Computed values

Q: What does SCAN give for ordered Cs2S0.5Se0.5 (R-3m, #166)?
A: The theoretical widest band gap in the vicinity of the Fermi level is 2.162 eV and the theoretical E_LUMO − E_HOMO is 2.162 eV.